First-principles data

| Formula | System | Theory | Ti kinetic energy perpendicular to the surface at 53.42 fs [eV] | Ti kinetic energy perpendicular to the surface at 66.7 fs [eV] | Ti kinetic energy perpendicular to the surface at 81.44 fs [eV] | Ti kinetic energy perpendicular to the surface at 94.71 fs [eV] | Ti kinetic energy perpendicular to the surface at 111.42 fs [eV] |
|---|---|---|---|---|---|---|---|
| initially bare TiN(100), then modified (added O: 11.2 per nm²) | recoil ejection of Ti from the surface, kick along the outward normal to the Ti atom, which has 1 Ti-N and 4 Ti-O bonds to the surface and lies 0.42 Å below the highest atom, 0.71 nm² cell at 0 K, one trajectory after a recoil of 23.52 eV | r²SCAN molecular dynamics | 4.26 | 3.43 | 2.74 | 2.44 | 2.15 |